Simulation summary

Task: estimate the TPSS result for Ga2 Mn1 O6 Si1 (P-6m2, No. 187).
Answer: net magnetic moment μ 0.45 μB/atom